DFT results

compound, symmetry, method, bulk modulus [GPa]
tetragonal Ti-Fe-Pd compound Ti3Fe2Pd, P4/mmm, EAM (force field), 137
orthorhombic Ru-Co-Ni-Al compound Ru2CoNiAl4, Immm, SevenNet-0 (machine-learned potential), 175